Simulation summary

| Formula | Space group | Case | Method | Surface formation energy [J/m^2] |
|---|---|---|---|---|
| Au$_{2}$Pd$_{6}$Zr | C2/m | (100) face, film thickness 4.2 Å | EAM (force field) | 1.6 |
| TiW$_{4}$ | I4/m | (110) face, film thickness 5.0 Å | DFT-r2SCAN | 4.0 |